DFT results

PBEsol gives a NbRu$_{2}$Fe(110) slab (No. 123) (11.0 Å film) an average nearest-neighbor distance ⟨d$_{NN}$⟩ of 2.569 Å, a height difference between the highest and lowest nuclei in the film of 8.890 Å and a minimum nearest-neighbour distance of 2.492 Å. PBEsol gives ordered In$_{3}$Se$_{0.25}$S$_{0.75}$ (No. 166) a volume of 24.9 Å³ per atom. HISS+SOC predicts that the (010) surface of CdSbO2Cl (P21/m) (6.0 Å film) (remark: doubtful: it includes the strain energy of another functional's geometry) has a surface energy per unit area of 0.48 J/m2. SevenNet-l3i5 (machine-learned potential) gives Nb8RuIr3Co12 (R-3m) a G$_{H}$ of 65.99 GPa, a Young's modulus (Voigt–Reuss–Hill average) of 181.8 GPa, a C11 of 340.1 GPa, a C12 of 197.3 GPa, a C13 of 196.2 GPa and a C33 of 363.4 GPa.